Computed values

BEEF-vdW on rev-vdW-DF2 geometries gives an ordered monolayer of the phosphonic acid C6H7O3P (R-PO(OH)2 → RPO3H* + H*, R = phenyl, H* on a surface anion) on pristine AlN(101̄0) (remark: not checked against measurements; a small difference, which magnifies errors; at one density or more, protons moved, so the layer isn't quite the equation's product; at one density or more, the molecules pull a cation off the surface, and may etch it) a reaction energy per added molecule (on going from 3.24 to 4.32 per nm², negative if favourable) of -2.6 eV.

rev-vdW-DF2 gives an ordered monolayer of the amine C12H27N (R-NH2 → RNH2*, R = dodecyl) on bare Ir(111) (remark: not checked against measurements; a thicker slab probably binds a little more strongly; a small difference, which magnifies errors) a reaction energy per added molecule (on going from 3.93 to 4.49 per nm², negative if favourable) of -1.0 eV and a reaction energy per added molecule (on going from 4.49 to 5.24 per nm², negative if favourable) of -1.2 eV.

BEEF-vdW on rev-vdW-DF2 geometries predicts that an ordered monolayer of the carboxylic acid C9H18O2 (R-COOH → RCOO* + ½ H2, R = octyl) on (111) face of bare palladium (remark: not checked against measurements; r2SCAN+rVV10's magnetism here may be an artefact; a small difference, which magnifies errors) has a reaction energy per added molecule (on going from 3.81 to 4.36 per nm², negative if favourable) of -0.2 eV and a reaction energy per added molecule (on going from 4.36 to 5.09 per nm², negative if favourable) of 0.3 eV.

optB88-vdW on rev-vdW-DF2 geometries predicts that an ordered monolayer of the phosphonic acid C11H25O3P (R-PO(OH)2 → RPO3H* + ½ H2, R = undecyl) on (111) face of bare rhodium (remark: not checked against measurements; a small difference, which magnifies errors) has a reaction energy per added molecule (on going from 3.22 to 4.02 per nm², negative if favourable) of -3.1 eV and a reaction energy per added molecule (on going from 4.02 to 4.60 per nm², negative if favourable) of -2.9 eV.

rev-vdW-DF2 predicts that an ordered monolayer of the phosphonic acid C11H26NO3P (R-PO(OH)2 → RPO3H* + ½ H2, R = 11-aminoundecyl) on (100) face of bare copper (remark: not checked against measurements; a small difference, which magnifies errors; at one density or more, a proton has passed between the heads, so the equation gives their average form) has a reaction energy per added molecule (on going from 4.51 to 5.26 per nm², negative if favourable) of -2.5 eV.

optB88-vdW on rev-vdW-DF2 geometries predicts that an ordered monolayer of the phosphonic acid C7H9O3P (R-PO(OH)2 → RPO3H* + H*, R = benzyl, H* on a surface anion) on clean rutile SnO₂ (110) surface (remark: not checked against measurements; sensitive to the slab's thickness; a small difference, which magnifies errors; at one density or more, not every molecule is bonded to the surface; at one density or more, a proton has passed between the heads, so the equation gives their average form) has a reaction energy per added molecule (on going from 3.11 to 4.66 per nm², negative if favourable) of -1.7 eV.

BEEF-vdW on rev-vdW-DF2 geometries predicts that an ordered monolayer of the phosphonic acid C18H39O3P (R-PO(OH)2 → RPO3* + H2, R = octadecyl) on (111) face of bare platinum (remark: not checked against measurements; a small difference, which magnifies errors) has a reaction energy per added molecule (on going from 3.75 to 4.28 per nm², negative if favourable) of 0.6 eV and a reaction energy per added molecule (on going from 4.28 to 5.00 per nm², negative if favourable) of 1.7 eV.

rev-vdW-DF2 predicts that an ordered monolayer of the carboxylic acid C7H5F9O2 (R-COOH → RCOO* + ½ H2, R = 1H,1H,2H,2H-perfluorohexyl) on bare Ni(111) (remark: not checked against measurements; a small difference, which magnifies errors) has a reaction energy per added molecule (on going from 2.40 to 2.75 per nm², negative if favourable) of -0.7 eV and a reaction energy per added molecule (on going from 2.75 to 3.21 per nm², negative if favourable) of -1.5 eV.

rev-vdW-DF2 gives an ordered monolayer of the alcohol C10H5F17O (R-OH → RO* + ½ H2, R = 1H,1H,2H,2H-perfluorodecyl) on (111) face of bare gold (remark: not checked against measurements; without the herringbone reconstruction; a small difference, which magnifies errors) a reaction energy per added molecule (on going from 2.29 to 2.75 per nm², negative if favourable) of 0.2 eV and a reaction energy per added molecule (on going from 2.75 to 3.43 per nm², negative if favourable) of 0.2 eV.